First-principles data

Q: What does r²SCAN+rVV10 give for Mn2TiV6 [C2/m]?
A: The mean atomic volume is 12.7 Å³ per atom.

Q: What does DFT-HSE06 give for Mg3BN3 [P4/mmm]?
A: The calculated largest eigenvalue gap in the neighborhood of the Fermi level is 1.190 eV and the calculated energy separation between the highest filled and lowest empty states is 1.190 eV.

Task: estimate the LDA+SOC result for the (001) surface plane of Hf2N [Pnnm] (4.8 Å film).
Answer: D(E) averaged from about 0.2 eV below to about 0.2 eV above EF 0.888 states/eV per atom

Q: What does MS1 give for Ag9AuPt17 [I4mm]?
A: The D(E) averaged from about 0.4 eV below to about 0.4 eV above EF is 0.982 states/eV per atom.

Q: What does DFT-r2SCAN give for titanium-site hafnium (site 1 of 7) in C6N2Ti7W [Pm] (1 in 14)?
A: The substitution energy is 0.26 eV.

Q: What does DFT-HSE06 give for the (11-20) surface plane of AlPSZn [R3m] (9.6 Å film)?
A: The calculated minimum direct band gap is 2.777 eV.

Q: What does optB88-vdW give for TiNb2N3 [P-6m2]?
A: The D(E) averaged from about 0.4 eV below to about 0.4 eV above EF is 0.452 states/eV per atom.

Q: What does TM give for Sn substituting for Pd in TaPd2 [Immm] (1 in 18) (remark: doubtful: it includes the strain energy of another functional's geometry)?
A: The substitution energy is 0.18 eV.